{"compound": "ordered Sn0.5Ge1.5SiN4", "space_group": "Pm", "system": "+1.5% biaxial strain in the (001) plane, other dimensions held", "method": "PBE+D3(BJ)", "electron effective mass [electron masses]": 0.29}